First-principles data

Task: estimate the r2SCAN+rVV10 result for NiB(010) grown on MgO(100).
Answer: smallest cross-interface atomic separation 2.16 Å and dipole-induced potential shift at the interface 2.23 eV

Task: estimate the r2SCAN+rVV10 result for 4H SiC(10-10) grown on Xe(100).
Answer: work per unit area to separate the interface into two free surfaces 0.17 J m⁻², smallest cross-interface atomic separation 3.77 Å and dipole-induced potential shift at the interface 0.28 eV

Q: What does r2SCAN+rVV10 give for Cr<sub>5</sub>B<sub>3</sub>(112) grown on hexagonal ZnS(10-10) [4H polytype] (remark: this method failed a lab check: work of separation)?
A: The work per unit area to separate the interface into two free surfaces is 2.18 J m⁻².

Q: What does DFT-r2SCAN give for crystalline ScZrC2 on amorphous HfO2 with 7 O/nm² between them (remark: a learned potential made the glass; this method failed its lab check)?
A: The effective work function is 4.663 eV.

Task: estimate the DFT-HSE06 result for ZnSe(110)/Ge(110), fit 2 (remark: this method missed its lab check).
Answer: valence band discontinuity ΔE<sub>v</sub> (positive if higher in ZnSe) -1.58 eV and conduction band discontinuity ΔE<sub>c</sub> (positive if higher in ZnSe) 0.05 eV
In experiments on the interface of Ge with ZnSe, the valence band offset is 1.52 eV (Ge's edge is the higher) and the conduction band offset is 0.51 eV (ZnSe's edge is the higher, average of several measurements, amorphous and crystalline Ge, photoemission).

Task: estimate the a dielectric-dependent hybrid with spin–orbit coupling result for PbGeO3/LaAl0.75Lu0.25O3 on PbGeO3(001) (remark: this method failed a lab check: barrier for electrons).
Answer: conduction band discontinuity ΔE<sub>c</sub> (positive if higher in LaAl<sub>0.75</sub>Lu<sub>0.25</sub>O<sub>3</sub>) 4.342 eV

Task: estimate the r2SCAN+rVV10 result for PrMg(110) grown on In<sub>6</sub>S<sub>7</sub>(101) (remark: this method failed a lab check: work of separation).
Answer: work per unit area to separate the interface into two free surfaces 1.83 J m⁻²

Q: What does r2SCAN+rVV10 give for Sr(111) on a WB(112) (α-MoB structure) substrate?
A: The reversible work per unit area to separate the interface into two free surfaces is 2.14 J m⁻², the work of adhesion (capped at twice the metal surface energy) is 0.86 J m⁻², the Young's contact angle is 0 ° and the equilibrium interface separation d<sub>eq</sub> is 2.35 Å.

Task: estimate the r2SCAN+rVV10 result for Y<sub>2</sub>O<sub>3</sub>(110) grown on polar orthorhombic ZrO<sub>2</sub>(110).
Answer: work per unit area to separate the interface into two free surfaces 3.18 J m⁻², smallest cross-interface atomic separation 2.09 Å and dipole-induced potential shift at the interface -1.21 eV

Q: What does r2SCAN+rVV10 give for CaO<sub>2</sub>(001) grown on SrNiF<sub>6</sub>(11-20)?
A: The work per unit area to separate the interface into two free surfaces is 0.81 J m⁻², the smallest cross-interface atomic separation is 2.26 Å and the dipole-induced potential shift at the interface is -1.89 eV.

Task: estimate the r2SCAN+rVV10 result for Ni<sub>3</sub>Se<sub>2</sub>(10-11) grown on YF<sub>3</sub>(010) (remark: this method failed a lab check: work of separation).
Answer: work per unit area to separate the interface into two free surfaces 0.39 J m⁻²

Task: estimate the r2SCAN+rVV10 result for Ti<sub>3</sub>B<sub>4</sub>(001) grown on cubic BN(110).
Answer: smallest cross-interface atomic separation 2.01 Å and dipole-induced potential shift at the interface -0.71 eV